Calculated properties

formula; space group; method; theoretical least direct gap [eV]; theoretical band gap with spin-orbit coupling [eV]
monoclinic Tl3Mn2PaSe6; C2/m; HSE06; 1.86; 1.56